compound & space group & system & theory & remark & solute–vacancy binding enthalpy at 0 K (positive when the pair is bound) [eV] \\
\hline
TaC & Fm$\bar{3}$m & Sn diffusing by the vacancy mechanism, on C's site, paired with a vacancy of C & PBEsol on r2SCAN geometries & not checked against measurements & 0.26 \\
Ta$_2$C & P$\bar{3}$m1 & Ca diffusing by the vacancy mechanism, on Ta's site, paired with a vacancy of Ta & RPBE on r2SCAN geometries & not checked against measurements & 1.45 \\
HfB$_2$ & P6/mmm & Ag diffusing by the vacancy mechanism, on Hf's site, paired with a vacancy of Hf & optB86b-vdW on r2SCAN geometries & not checked against measurements; may not be converged with the cell's size & -0.04 \\
Ti2CN & I41/amd & Sn migration by the vacancy mechanism, an ordered alloy, on Ti's site, paired with a vacancy of Ti & RPBE on r2SCAN geometries & not checked against measurements & 0.31 \\
HfN & Fm$\bar{3}$m & Ir diffusing by the vacancy mechanism, on Hf's site, paired with a vacancy of Hf & RPBE on r2SCAN geometries & not checked against measurements & 0.08 \\
RhAl & Pm-3m & Ti migration by the vacancy mechanism, on Al's site, paired with a vacancy of Al & r²SCAN & not checked against measurements & 0.09 \\
TaN & P-62m & Fe migration by the vacancy mechanism, on Ta's site, paired with a vacancy of Ta & RPBE on r2SCAN geometries & not checked against measurements; may not be converged with the cell's size & -0.22 \\
MoSi2 & I4/mmm & Rh migration by the vacancy mechanism, on Mo's site, paired with a vacancy of Mo & PBEsol on r2SCAN geometries & not checked against measurements; may not be converged with the cell's size & 0.17 \\